crystal & symmetry & method & result \\
\hline
RbLiPaTe$_4$ & P2$_1$/m & r2SCAN+rVV10 & mean Bader effective charge Q$_B$ of Rb 0.79 e; mean Bader effective charge Q$_B$ of Li 0.86 e; mean Bader effective charge Q$_B$ of Pa 1.87 e; mean Bader effective charge Q$_B$ of Te -0.88 e \\
La3RhGa3Sn2 & P-62m & r²SCAN & Im ε$_{inter}$ at ħω = 3 eV 18; Im ε$_{inter}$ at ħω = 5 eV 7.5 \\
PSe & P2$_1$/c & r2SCAN+rVV10 & formation energy per atom -0.08 eV atom⁻¹ \\
Hf$_3$Ir$_2$CuAl$_3$ & P$\bar{6}$2m & r²SCAN & mean atomic volume 16.7 Å^3/atom \\
BaAgGe & Imm2 & r²SCAN & Im ε$_{inter}$ at ħω = 3 eV 14; Im ε$_{inter}$ at ħω = 5 eV 4.9 \\
Pd$_8$Au$_2$P & Immm & r²SCAN & density of states at the Fermi level with spin-orbit coupling 0.40 per eV per atom \\
SrPd4SnAs2 & P4/mmm & r²SCAN & ρλ along the worst axis 23.1 ×10⁻¹⁶ Ω m² \\
SrMg$_2$ZnIn & I4mm & r²SCAN & electric field gradient (EFG) V$_{zz}$ at strontium nuclei 2.79 ×10²¹ V/m²; EFG asymmetry parameter η at the Sr site 0.00; magnitude of C$_Q$(Sr) 20.6 MHz; highest-frequency Sr NQR line 3.43 MHz; electric field gradient (EFG) V$_{zz}$ at magnesium nuclei -0.38 ×10²¹ V/m²; EFG asymmetry parameter η at the Mg site 0.06 \\